| formula | space group | method | remark | result |
|---|---|---|---|---|
| NaNS2O4F2 | #14 | DFT-r2SCAN | - | mean electron mass 0.65 electron masses |
| WRh3 | P63/mmc | DFT-r2SCAN | - | field gradient Vzz (W) -6.58 ×10²¹ V/m²; field gradient's asymmetry (W) 0.00; field gradient Vzz (Rh) 2.17 ×10²¹ V/m²; field gradient's asymmetry (Rh) 0.77 |
| NaLi2BiBr6 | R3 | DFT-HSE06 | - | calculated least direct gap 4.37 eV; calculated band gap with spin-orbit coupling 3.10 eV; calculated least direct gap with spin-orbit coupling 3.12 eV |
| IrRu5Sc6 | #71 | DFT-r2SCAN | - | unscreened plasma energy of free electrons 7.01 eV; least unscreened plasma energy over polarisations 6.85 eV; lowest plasmon 11.33 eV; sunlight absorbed by an opaque piece 40 %; daylight through a 10 nm film 35 %; width of hyperbolic range 0.00 eV |
| SnAu4Cu | #47 | DFT-r2SCAN | elastically unstable | density 15 g/cm³ |
| IrNi3La3 | #63 | DFT-r2SCAN | - | resistivity times mean free path along worst axis 32.2 ×10⁻¹⁶ Ω m² |
| MnHgKBr5 | #15 | DFT-HSE06 | - | calculated band gap 2.5 eV |
| SnHf3 | #221 | DFT-r2SCAN | - | interband ε2 (3 eV) 14; interband ε2 (5 eV) 8.5 |